DFT results

Task: estimate the HSE06@PBE result for a (11-20)-oriented trigonal Al2AsSb surface in P3m1 (8.4 Å thin film).
Answer: electron affinity 3.58 eV

Task: estimate the B3LYP result for Cs_Ag^0 in tetragonal CsAgO in I4/mmm (36-atom host supercell).
Answer: theoretical widest gap near the Fermi level 2.945 eV and theoretical gap between filled and empty levels 2.945 eV

Task: estimate the revPBE result for a (010)-oriented orthorhombic Li2PdO2 surface in Immm (7.6 Å thin film).
Answer: electron affinity 2.75 eV

Task: estimate the rVV10 result for a 2D sheet of monoclinic Ga4Se3S in Cm (N = 2 layers).
Answer: hole mass (harmonic mean over directions) 1.965 m_e

Q: What does LDA give for a (010)-oriented monoclinic SnGeSi surface in Cm (d_slab = 8.4 Å, hydrogen termination)?
A: The ionization potential is 4.77 eV.

Q: What does PBE give for Zr4PtPd3Si3Ge in Pm?
A: The energy of mixing from Zr4PtPd3Si4 and Zr4PtPd3Ge4 in the Pm structure is 3.362 meV/atom.

Task: estimate the PBEsol result for the (10-10) facet of hexagonal zirconium(III) nitride (ZrN) in P63/mmc (8.2 Å thin film).
Answer: surface energy 2.36 J/m²

Q: What does PBE give for Si substituting for C in rock-salt HfC in Fm-3m (1 in 27)?
A: The density of states within about 0.4 eV of the Fermi level is 0.151 states/eV per atom.

Q: What does rSCAN give for a 2D sheet of trigonal ZrSSe in P-3m1 (N = 2 layers)?
A: The ionization potential is 6.11 eV.

Q: What does rev-vdW-DF2 give for a (100)-oriented orthorhombic ZrNb3 surface in Cmmm (11.5 Å thin film) (remark: doubtful: it includes the strain energy of another functional's geometry)?
A: The surface energy is 2.21 J/m².

Task: estimate the PBE result for a (100)-oriented monoclinic TiW4 surface in C2/m (6.5 Å thin film).
Answer: surface energy 3.48 J/m²

Q: What does PBEsol+D3(BJ) give for Si_Se in trigonal elemental selenium (Se) in P3121 (1 out of 27) (remark: doubtful: it includes the strain energy of another functional's geometry)?
A: The substitution energy is 0.06 eV.